Simulation summary

* cupric sulfate (C2/c): HSE06 theoretical band-gap energy 4.19 eV
* Fr4O5Te (I4): r2SCAN+rVV10 valence-band separation Ev1 − Ev2 0.42 eV
* MoCrIr2 (P4/mmm): r2SCAN absorption cross section per particle volume (C_abs/V) for a small sphere immersed in water, 400 to 700 nm 8.0 μm²/μm³, absorption cross section per particle volume (C_abs/V) for a small sphere immersed in water, 700 to 1350 nm 3.4 μm²/μm³
* NiAsO2 (R-3m): r2SCAN+U per-atom electron population of the occupied O(2p) states 5.0, barycentre of the filled part of the O 2p band referenced to the Fermi energy -4.06 eV
* Mg8Zr (I4/mmm): r2SCAN partial DOS of Zr 4d states at EF per eV and Zr atom 2.31
* Ti3Mo2 (I4/mmm): r2SCAN saturation magnetisation μ_0M_s 0.083 T, Fermi-level spin polarization 2 %
* TiNbSn (I4/mmm): r2SCAN NN Nb–Nb separation 2.81 Å, shortest Ti–Sn bond length 2.81 Å
* RhPtAl (I4mm): r2SCAN imaginary part of the interband dielectric function at 3 eV 11, imaginary part of the interband dielectric function at 5 eV 6.6
* SrNb2V2O11 (Cm): r2SCAN me* 1.30 mₑ
* CsSr2AtO6 (R3): r2SCAN shifted to the HSE06 gap real part of the refractive index at 589 nm with the electric field perpendicular to c 1.90, refractive index n in the crystallographic c direction at λ = 589 nm 1.89
* Ba5Ir2O10 (C2221): r2SCAN shifted to the HSE06 gap zero-frequency electronic refractive index 2.61, ε∞ 6.81, n at 589 nm 2.27, Δn(λ → ∞) 0.488, 589 nm birefringence 1.375, E_onset (direct absorption, α = 1/μm) 1.33 eV
* CaNiTi(PO4)3 (R3c): r2SCAN+U Ni quadrupolar coupling constant CQ (absolute value) 1.03 MHz, highest NQR transition frequency for Ni 0.516 MHz, Vzz at the Ti nucleus -0.14 ×10²¹ V/m², ηQ(Ti) 0.00, Ti quadrupolar coupling constant CQ (absolute value) 0.835 MHz, highest NQR transition frequency for Ti 0.179 MHz
* Pd5InGe (P4/mmm): r2SCAN L* value 84, CIELAB a* 0.00, CIE 1976 b* coordinate 3, CIELAB chroma C* 3
* chromium(III) nitride (Cmcm): r2SCAN mean Bader atomic volume of chromium 7.6 Å3, mean Bader atomic volume of nitrogen 10.1 Å3
* CuGeP2 (I-42d): r2SCAN width of the hyperbolic frequency range 0.00 eV, average interband ε₂ between 800 and 2500 nm 14
* C13H16BF2NO3 (P1): r2SCAN+rVV10 shifted to the HSE06 gap zero-frequency electronic refractive index 1.73, ε∞ 2.99, n at 589 nm 1.82, Δn(λ → ∞) 0.349, 589 nm birefringence 0.466, Abbe number (νd) 8.9